First-principles data

ωB97M-V/C-PCM//B3LYP-D4 run on Si–O bond cleavage in SiH2(GeH3)-OH (a cluster model of SiGe) by HF in aqueous solution, 3 additional explicit H₂O, etchant at 1 mol L⁻¹, associative reaction path (remark: this method missed its lab check) finished: free energy of activation ΔG_act (25 °C, max. rise from reactants or any prior minimum) = 67.3 kJ mol⁻¹, log10 of the Eyring rate constant per bond (s⁻¹) at 25 °C and 1 M etchant = 1.0
r²SCAN on HSE06 geometries run on zinc-blende GaAs [F-43m], interstitial Ta, charge +1, spin 1, about C3v symmetry, nucleus: As with 4 Ga at 2.45 to 2.59 Å and 1 Ta at 2.89 Å, 2.89 Å from the atom with the most spin, mean of 3 alike finished: eQV_zz/h at the ⁷⁵As nucleus = 43.8 MHz, Voronoi spin population of the atom = 0.037 electrons
rev-vdW-DF2 run on carbon adatom on oxygen-precovered iridium (211) (5.5 × 10¹⁴ O atoms/cm²), lateral cell area: 1.09 nm² finished: adsorbate net charge from Bader charge analysis = -0.54 e, work function change upon adsorption, ΔΦ = 0.04 eV, highest unscaled harmonic adsorbate frequency ω_max = 612 cm^-1
DFT-r2SCAN run on 4H-silicon carbide, Mg–O defect pair (Mg_{Si}–O_{i}), lowest-energy configuration for each charge state (remark: not checked against measurements) finished: lowest principal elastic dipole moment at charge 0 (positive sign: defect expands the lattice) = 13.6 eV, intermediate principal elastic dipole component, charge 0 (sign convention: positive = expansive) = 18.3 eV, elastic dipole tensor, max. principal value (q = 0, > 0 for expansion) = 35.9 eV
PBE0-D3(BJ)//ωB97X-D3(BJ) run on exchange reaction SiF4(g) + SiH2Cl2(g) → SiHF3(g) + SiHCl2F(g) (remark: not checked against measurements) finished: ΔH_rxn at 298 K = 0.5 kJ mol⁻¹
PBEsol at r²SCAN's lattice run on wurtzite aluminum nitride [#186], substitutional C on the Al site, q = +2, point group Cs finished: average distance between the defect C atom and 3 neighboring N atoms = 1.414 Å
RPBE//rev-vdW-DF2 run on O loss from WOCl4* to give WCl4* and O* on the Si-terminated (112) facet of tetragonal-phase WSi2 already carrying 6.4 Cl adatoms per nm², lateral cell area: 1.24 nm² (remark: the surface itself rearranges; the layer has a lower arrangement that the search missed; the saddle has no imaginary mode on a rigid slab; the layer rearranges into a higher form than its reference, and a lower one may exist; may include a further rebuilding of the surface; DFT didn't follow the whole path; the saddle is mainly another motion than the bond's breaking; the reactant is unbound in this method, so this means little) finished: activation energy (E_a) relative to the adsorbed reactant state = 2.74 eV
DFT-r2SCAN run on amorphous indium gallium zinc oxide with an atomic ratio of In:Ga:Zn = 1:2:1, Zn atom (bonded to 4 O; 1.98 Å from the defect) at an O vacancy (charge +2; the missing O was bonded to 1 In and 2 Zn; nearest metals Zn at 2.0 Å, In at 2.0 Å, Zn at 2.1 Å, Ga at 3.5 Å and In at 3.7 Å) (remark: such values missed their lab check; a learned potential made the glass; includes a lasting rearrangement of the glass; the sign means little, as η is near 1) finished: ⁶⁷Zn NQCC (C_Q) = 29.0 MHz, EFG asymmetry parameter η = 0.90